Computed values

crystal	space group	case	method	remark	result
tetragonal YZr<sub>2</sub>N<sub>3</sub>	I4/mmm	C-for-N substitution (next to 1 Y and 5 Zr), sublattice concentration 1/15	r2SCAN+rVV10	-	substitution energy 1.6 eV
LaIrNi2	R3m	(11-20) surface, 6.3 Å film	HSE	doubtful: it includes the strain energy of another functional's geometry	surface energy 1.7 J/m^2
tetragonal Co<sub>2</sub>ZrSi<sub>2</sub>	I4/mmm	Ga-for-Zr substitution, sublattice concentration 1/5	HSE	-	substitution energy 4.3 eV
tetragonal Cs<sub>2</sub>PdH<sub>4</sub>	P4<sub>2</sub>/mnm	neutral Pd vacancy, 28 atoms/cell	DD-PBE0	-	calculated largest spacing between adjacent energy levels near the Fermi level 4.413 eV; calculated electronic gap between occupied and empty levels 4.413 eV
Mg3La3Pt2Pd	P-62m	(10-10) surface, 6.6 Å film	HSE	doubtful: it includes the strain energy of another functional's geometry	surface energy 1.0 J/m^2
tetragonal Ca<sub>2</sub>PdIn	P4/mmm	(110) slab, 9.9 Å thick	r²SCAN	-	mean distance to the closest neighbouring atom 3.000 Å; geometric slab thickness excluding atomic radii 7.999 Å; shortest interatomic distance 2.864 Å
monoclinic ordered GaP<sub>0.2</sub>As<sub>0.6</sub>Sb<sub>0.2</sub>	Cm	-	PET-OMAD-S+D3(BJ) (machine-learned potential)	-	lowest q = 0 optical phonon frequency ν<sub>opt</sub> (minus sign if imaginary) 53.76 cm-1
orthorhombic Mg<sub>2</sub>Pb<sub>3</sub>Se<sub>3</sub>TeS	Imm2	-	GGA-PBEsol	-	average electron effective mass 0.21 m_e
orthorhombic Ti<sub>2</sub>IrRh	Cmcm	(001) slab, 6.4 Å thick	HSE	doubtful: it includes the strain energy of another functional's geometry	surface energy 2.5 J/m^2
monoclinic La<sub>6</sub>Sc<sub>3</sub>Pd<sub>2</sub>Ir<sub>10</sub>Sb<sub>9</sub>	C2	intermediate defect pair	optPBE-vdW	-	DOS within ~0.4 eV of E<sub>F</sub> 0.689 states/eV per atom
hexagonal CaMg<sub>6</sub>Cu<sub>6</sub>	P6/mmm	neutral Mg vacancy (14-fold site), supercell size: 39 atoms, reference: pure elements	GAM	doubtful: it includes the strain energy of another functional's geometry	E<sub>f</sub> 2.6 eV
rhombohedral Zr<sub>3</sub>Te<sub>2</sub>Se	R32	-	optPBE-vdW	-	v<sub>t</sub> (polycrystal) 2.844 km/s; Debye temperature (elastic) 329.0 K
rhombohedral YNi<sub>2</sub>In	R-3m	-	GGA-PBEsol	without LO-TO splitting	maximum zone-center phonon frequency (no LO-TO splitting) 216 cm-1
kotulskite (palladium monotelluride)	P6<sub>3</sub>/mmc	(10-10) slab, 14.4 Å thick	r²SCAN	-	mean distance to the closest neighbouring atom 2.766 Å; geometric slab thickness excluding atomic radii 13.05 Å; shortest interatomic distance 2.742 Å
tetragonal Ta<sub>5</sub>Sb<sub>4</sub>	I4/m	neutral Ta vacancy (13-fold site), 27 atoms/cell	GGA-PBEsol	-	DOS within ~0.4 eV of E<sub>F</sub> 0.475 states/eV per atom
hexagonal hafnium disilicide	P6<sub>2</sub>22	(0001) slab, 11.3 Å thick	r²SCAN	-	surface energy 1.9 J/m^2
scheelite calcium tungstate	-	(101) slab, 4.7 Å thick	HISS	doubtful: it includes the strain energy of another functional's geometry	surface energy 0.5 J/m^2
monoclinic InGa<sub>2</sub>TeSe<sub>2</sub>	Cm	2D form, 1L nanosheet	HSE12s	-	average electron effective mass 0.18 m_e
NaScS2	R-3m	(11-20) surface, 5.6 Å film	HSE	-	calculated lowest direct bandgap 2.450 eV
Fe2Ni3Cu	P4/mmm	-	HSE	-	magnetization M 1.4 μ_B/atom
orthorhombic BiSbOS<sub>2</sub>	Cmc2<sub>1</sub>	-	HSE	doubtful: it includes the strain energy of another functional's geometry	energy of mixing ΔE<sub>mix</sub> (reference states: Bi<sub>2</sub>OS<sub>2</sub> and Sb<sub>2</sub>OS<sub>2</sub>, both in space group Cmc21) 10.15 meV per atom
orthorhombic LaLuSc<sub>2</sub>O<sub>6</sub>	Imm2	N-for-O substitution (site 3 of 3), sublattice concentration 1/18	mTASK	-	total spin magnetic moment of the cell 1 μ_B; largest atomic spin magnetic moment 0.620 μ_B
RbNaTeBr6	P312	neutral O interstitial, 27-atom cell	mTASK	-	calculated largest spacing between adjacent energy levels near the Fermi level 2.539 eV; calculated electronic gap between occupied and empty levels 2.539 eV
cubic Ni<sub>3</sub>In	Pm-3m	-	GGA-PBEsol	-	cell volume per atom 12 Å3/atom